Crystal & Symmetry & System & Functional & Remark & Result \\
\hline
YSc2AlN4 & Cm & - & PBEsol & doubtful & low-frequency dielectric constant 45.8 \\
ordered Ba$_{0.5}$Sr$_{0.5}$Cl$_{2}$ & P4/mmm & under biaxial strain of +0.8% in the (110) plane & TASK & - & theoretical minimum vertical band gap 7.514 eV \\